Q: What does DD-r²SCAN give for indium-site manganese in cubic indium oxide (In site type: 6 × O at mean 2.18 Å, spin polarization 3 μB at q = +1 and 4 μB at q = 0, metastable minimum used for q = 0) (remark: the host also self-traps holes; such barriers missed their lab check, and real ones can be far lower)?
A: The Marcus capture barrier (hole capture at charge 0) is 0.15 eV.

Q: What does DD-r²SCAN give for the boron–iron complex (B$_{Ga}$–Fe$_{Ga}$) in hexagonal gallium nitride (total magnetic moment 4 μB for q = +1 and 5 μB for q = 0) (remark: may be a broken-symmetry spin state; from an extrapolated curve; such barriers missed their lab check, and real ones can be far lower)?
A: The Marcus capture barrier (electron capture at charge +1) is 1.02 eV, the classical capture barrier from the configuration-coordinate curves (hole capture at charge 0) is 0.14 eV and the Marcus capture barrier (hole capture at charge 0) is 0.05 eV.

Q: What does DD-r²SCAN give for zirconium-site iron in monoclinic zirconia (total magnetic moment 4 μB for q = 0 and 5 μB for q = -1) (remark: the spin is unsure; the host also self-traps holes; such barriers missed their lab check, and real ones can be far lower)?
A: The Marcus capture barrier (hole capture at charge -1) is 0.00 eV.

Task: estimate the HISS result for Ir on Si's site in diamond cubic Si in Fd-3m (net spin 0 μB at charge +1 and 1 μB at charge 0) (remark: such barriers missed their lab check, and real ones can be far lower).
Answer: Marcus capture barrier (electron capture at charge +1) 0.45 eV and Marcus capture barrier (hole capture at charge 0) 0.44 eV